First-principles data

formula & symmetry & case & functional & remark & result \\
\hline
β-silicon nitride & - & complex formed by titanium at the silicon position and the nitrogen vacancy, charge +3, on the N site with 3 Si at 1.73 Å & r²SCAN & such values missed their lab check & N 1s binding-energy shift from the defect-free crystal in the initial-state approximation (average of 3 atoms 1.9 Å from the defect center) 1.49 eV; ΔEB(N 1s) w.r.t. perfect bulk (initial-state approx., 1 atom, 3.1 Å from defect center) 2.20 eV; N 1s binding-energy shift from the defect-free crystal in the initial-state approximation (average of 2 atoms 3.2 Å from the defect center) 1.56 eV; ΔEB(N 1s) w.r.t. perfect bulk (initial-state approx., 1 atom, 3.3 Å from defect center) 2.28 eV; ΔEB(N 1s) w.r.t. perfect bulk (initial-state approx., 1 atom, 3.6 Å from defect center) 1.95 eV; N 1s binding-energy shift from the defect-free crystal in the initial-state approximation (average of 2 atoms 4.1 Å from the defect center) 1.96 eV \\
wurtzite gallium nitride & P63mc & complex formed by beryllium at the gallium position and phosphorus at the nitrogen position, charge +1 & r²SCAN & such values missed their lab check & ΔEB(N 1s) w.r.t. perfect bulk (initial-state approx., 1 atom, 5.2 Å from defect center) 0.70 eV \\